Simulation summary

With transition-state theory on optB88-vdW//r2SCAN+rVV10, we obtain for the reaction N-H* + HfCl4 → N-HfCl3* + HCl on β-Si3N4(0001) with 6.0 OH/nm² and 6.0 NH/nm² (in-plane cell area 1.50 nm², pressure of the gas 10 Pa) (remark: r2SCAN+rVV10 missed its lab check on sticking probabilities; a higher saddle may lie on the way; a lower path may exist; includes a surface proton's move; other bonds change too; the slab has a lower form; with estimated vibrations) a log10 of the rate constant of the reaction from the adsorbed state in s⁻¹ (250 °C) of -12.0. Calculations on the reaction Hf(MeCp)2Me(OMe) → Hf(MeCp)2(OMe)* + Me* (Hf(MeCp)2Me(OMe) = methoxo(methyl)bis(methylcyclopentadienyl)hafnium) at a full inhibitor layer of acetylacetone (enol) (bound by Hacac → C5H7O2* + ½ H2; 2.7 per nm²) on W(110) (clean surface) (in-plane cell area 1.48 nm², pressure of the gas 10 Pa) with transition-state theory on rev-vdW-DF2//r2SCAN+rVV10 (remark: not checked against measurements; a higher saddle may lie on the way; from a constrained structure, not a true saddle; the inhibitors move aside, over an unknown barrier; with estimated vibrations) yield a log10 of the rate constant of the reaction from the adsorbed state in s⁻¹ (250 °C) of -15.9. Calculations on the reaction [C5H7O2]* + Mo(MeCp)(CO)2(NO) → [C5H7O2]Mo(MeCp)(CO)(NO)* + CO (Mo(MeCp)(CO)2(NO) = dicarbonyl(methylcyclopentadienyl)(nitrosyl)molybdenum) at a full inhibitor layer of acetylacetone (enol) (bound by Hacac + OH* → C5H7O2* + H2O; 3.6 per nm²), less one molecule per cell, on amorphous Al2O3 surface with an OH density of 7.2 nm⁻² (in-plane cell area 1.11 nm², pressure of the gas 10 Pa) with transition-state theory on rev-vdW-DF2//r2SCAN+rVV10 (remark: not checked against measurements; an unconfirmed saddle; one patch of a glass that a learned potential made; the slab has a lower form; with estimated vibrations) yield a log10 of the rate constant of the reaction from the adsorbed state in s⁻¹ (250 °C) of -14.3. Calculations on the reaction [C4H9S]* + Ru(chd)(CO)3 → [C4H9S]Ru(chd)(CO)2* + CO (Ru(chd)(CO)3 = tricarbonyl(1,3-cyclohexadiene)ruthenium) at a full inhibitor layer of butanethiol (bound by BuSH → C4H9S* + ½ H2; 5.7 per nm²), less one molecule per cell, on bare Ru(0001) (1.57 nm² cell, gas at 10 Pa) with transition-state theory on optB88-vdW//r2SCAN+rVV10 (remark: not checked against measurements; from a constrained structure, not a true saddle; the top may be a constrained point on the way into the layer; with estimated vibrations) yield a log10 of the rate constant of the reaction from the adsorbed state in s⁻¹ (250 °C) of -23.8. With transition-state theory on optB88-vdW//r2SCAN+rVV10, we obtain for the reaction O-H* + Hf(MeCp)2Me2 → O-Hf(MeCp)Me2* + MeCpH (Hf(MeCp)2Me2 = dimethylbis(methylcyclopentadienyl)hafnium) at a full inhibitor layer of (dimethylamino)trimethylsilane (bound by SiMe3(NMe2) + H* → SiC3H9* + C2H7N; 2.5 per nm²), less one molecule per cell, on amorphous HfO2 surface with an OH density of 6.7 nm⁻² (in-plane cell area 1.19 nm², pressure of the gas 10 Pa) (remark: not checked against measurements; one patch of a glass that a learned potential made; with estimated vibrations) a log10 of the rate constant of the reaction from the adsorbed state in s⁻¹ (250 °C) of -13.1. With transition-state theory on rev-vdW-DF2//r2SCAN+rVV10, we obtain for the reaction Si-H* + MoCl5 → Si-MoCl4* + HCl on (101)-oriented α-cristobalite SiO2 with surface Si–H species at an areal density of 4.9 nm⁻² (in-plane cell area 1.63 nm², pressure of the gas 10 Pa) (remark: this method missed its lab check on sticking probabilities; with estimated vibrations) a log10 of the rate constant of the reaction from the adsorbed state in s⁻¹ (250 °C) of -0.5. Calculations on the reaction [C6H5S]* + Ru(EtCp)2 → EtCp* + [C6H5S]Ru(EtCp) (Ru(EtCp)2 = bis(ethylcyclopentadienyl)ruthenium) at a full inhibitor layer of benzenethiol (bound by PhSH → C6H5S* + ½ H2; 5.4 per nm²), less one molecule per cell, on Cu(111) (clean surface) (in-plane cell area 1.48 nm², pressure of the gas 10 Pa) with transition-state theory on rev-vdW-DF2//r2SCAN+rVV10 (remark: not checked against measurements; a higher saddle may lie on the way; an inhibitor lifts off the surface, over an unknown barrier; from a constrained structure, not a true saddle; with estimated vibrations) yield a log10 of the rate constant of the reaction from the adsorbed state in s⁻¹ (250 °C) of -17.2. Calculations on the reaction HfCpCl3 → Hf(C5H5)Cl2* + Cl* (HfCpCl3 = trichloro(cyclopentadienyl)hafnium) on bare Pt(111) (1.07 nm² cell, gas at 10 Pa) with transition-state theory on rev-vdW-DF2//r2SCAN+rVV10 (remark: this method missed its lab check on sticking probabilities; its electronic state is in doubt) yield a log10 of the rate constant of the reaction from the adsorbed state in s⁻¹ (250 °C) of 10.6.